Simulation summary

Task: estimate the r2SCAN+D4 result for H$_{3}$SBr (R3m) (+3% uniaxial strain along [1-100]).
Answer: volume per atom 15.1 Å³ per atom

Task: estimate the TM result for B2 PdAl (Pm-3m).
Answer: volume per atom 14.1 Å³ per atom